Calculated properties

## (101) surface of α-cristobalite SiO2 with a single-silanol density of 4.9 nm⁻², C atom (in C4H9AlO; bonded to H, O and 2 C) of the adsorbed product of the step O-AlMe(OiPr)* + H → O-Al(OiPr)(CH2)* + H2 (earlier: AlMe2(OiPr) monomer binds at O-H and loses Me as CH4), coverage 0.61 × 10¹⁴ cm⁻²
r2SCAN ΔSCF on r2SCAN+rVV10 geometries results
remark: not checked against measurements; the product may have lower forms
C 1s core-level shift with respect to C bound to H, O and 2 C in gas-phase dimethylaluminum isopropoxide: -0.14 eV
initial-state part of the C 1s shift (relative to C bonded to H, O and 2 C in gaseous AlMe2(OiPr)): 0.44 eV
final-state (screening) part of the C 1s shift (relative to C bonded to H, O and 2 C in gaseous AlMe2(OiPr)): -0.58 eV